Q: What does DD-PBE0 give for amorphous indium zinc oxide (5:1 In:Zn) with one O replaced by F (at an O site with original In–O bond lengths of 2.04, 2.11 and 2.15 Å) (remark: a learned potential made the glass; not checked against measurements; one site in one model)?
A: The Fermi level, counted upwards from the conduction band minimum, at which the ion takes two electrons and parts into a neutral O vacancy and a distant ion (charge +1) is 0.64 eV.

Task: estimate the DD-PBE0 result for amorphous indium gallium oxide (1:1 In:Ga) with one O replaced by Cl (O site originally coordinated by Ga (2.02 Å) and three In (2.09, 2.17 and 2.33 Å)) (remark: a learned potential made the glass; not checked against measurements; one site in one model).
Answer: Fermi level, counted upwards from the conduction band minimum, at which the ion takes two electrons and parts into a neutral O vacancy and a distant ion (charge +1) -0.32 eV

Q: What does DD-PBE0 give for a substitutional fluorine impurity (F_O) in amorphous In-Ga-Zn-O of composition In:Ga:Zn = 1:2:1 (O site with Ga–O = 1.85 Å, Zn–O = 1.94 Å and In–O = 2.27 Å before defect formation) (remark: a learned potential made the glass; not checked against measurements; one site in one model)?
A: The Fermi level, counted upwards from the conduction band minimum, at which the ion takes two electrons and parts into a neutral O vacancy and a distant ion (charge +1) is 0.02 eV.

Task: estimate the HSE06 (relaxed in HSE06) result for F on O's site in amorphous Ga-Zn oxide (Ga:Zn = 1:1) (at an O site originally bonded to Ga at 1.84 Å, Ga at 1.86 Å, Zn at 1.94 Å) (remark: a learned potential made the glass; not checked against measurements; one site in one model).
Answer: Fermi level, counted upwards from the conduction band minimum, at which the ion takes two electrons and parts into a neutral O vacancy and a distant ion (charge +1) 0.07 eV

Task: estimate the HSE06 result for F_O in low-density a-InGaZnO4 (4.75 g/cm³) (O site originally coordinated by Ga (1.82 Å) and two In (2.07 and 2.17 Å)) (remark: a learned potential made the glass; not checked against measurements; one site in one model).
Answer: Fermi level, counted upwards from the conduction band minimum, at which the ion takes two electrons and parts into a neutral O vacancy and a distant ion (charge +1) 0.18 eV

Q: What does HISS give for Cl on O's site in amorphous In-Ga-Zn oxide (In:Ga:Zn = 1:3:6) (at an O site originally bonded to Ga at 1.85 Å, Zn at 1.96 Å, Zn at 2.05 Å, In at 2.63 Å) (remark: a learned potential made the glass; not checked against measurements; one site in one model)?
A: The Fermi level, counted upwards from the conduction band minimum, at which the ion takes two electrons and parts into a neutral O vacancy and a distant ion (charge +1) is 0.21 eV.

Q: What does HISS give for a substitutional fluorine impurity (F_O) in amorphous In-Ga-Zn-O of composition In:Ga:Zn = 3:2:1 (O site, first shell in the undefected cell: 2 Ga at 1.85, 1.97 Å + 2 In at 2.25, 2.63 Å) (remark: a learned potential made the glass; not checked against measurements; one site in one model)?
A: The Fermi level, counted upwards from the conduction band minimum, at which the ion takes two electrons and parts into a neutral O vacancy and a distant ion (charge +1) is 0.29 eV.

Task: estimate the HSE06 result for a substitutional fluorine impurity (F_O) in amorphous In-Ga-Zn-O of composition In:Ga:Zn = 1:1:2 (O site, original bond lengths Zn–O 1.98 Å, In–O 2.11 Å, Zn–O 2.13 Å, In–O 2.21 Å) (remark: a learned potential made the glass; not checked against measurements; one site in one model).
Answer: Fermi level, counted upwards from the conduction band minimum, at which the ion takes two electrons and parts into a neutral O vacancy and a distant ion (charge +1) 0.64 eV